Simulation summary

transition-state theory on optB88-vdW//r2SCAN+rVV10 gives tetrakis(dimethylamido)zirconium adsorbed on a full inhibitor layer of bis(dimethylamino)dimethylsilane (bound by SiMe2(NMe2)2 + H* → SiC4H12N* + C2H7N; 2.1 per nm²), less one molecule per cell, on amorphous SiO$_2$ surface with an OH density of 4.1 nm⁻² (A = 1.45 nm² per cell) (remark: not checked against measurements; one patch of a glass that a learned potential made; the reference layer relaxed to a lower form; the slab has a lower form; with estimated vibrations) an Arrhenius activation energy for molecular desorption (250 °C) of 1.03 eV, a log10(k$_{des}$/s⁻¹) for molecular desorption at 150 °C of 6.7, a log10(k$_{des}$/s⁻¹) for molecular desorption at 250 °C of 9.1 and a log10(k$_{des}$/s⁻¹) for molecular desorption at 350 °C of 10.6.